## BiIn₂ (Fm-3m)
PBEsol results
mean atomic volume: 33.3 Å³/atom

## C₇BrF₄N (Pna2₁)
r²SCAN+D3(BJ) results
average electron effective mass: 3.15 m_0

## SnNb2O6 (C2/c)
LDA results
E_f: -2.77 eV/atom

## MgLi2SiS4 (Aem2)
PET-MAD-S 1.6 (machine-learned potential) results
E_f: -1.21 eV/atom

## MoCdF₆ (R-3)
PBEsol results
ρ_calc: 4.345 g/cc
nearest-neighbor distance averaged over all atoms: 1.988 Å
lattice constant a: 5.387 Å
c: 14.71 Å
average distance from the Cd site to its 6 nearest neighbors: 2.225 Å

## Cu₃Ni₄Co (P2/m)
HSE06 results
computed band gap: 0.00 eV

## ZnAg₂Pt₆ (Fmmm)
M11-L results
D(E) averaged from about 0.2 eV below to about 0.2 eV above E_F: 0.414 states/eV per atom

## CoFeB₂ (Pmc2₁)
AM05 results
computed band gap: 0.00 eV